First-principles data

| compound | symmetry | theory | computed energy gap [eV] |
|---|---|---|---|
| AlSbSiS | P3m1 | r2SCAN+rVV10 | 1.00 |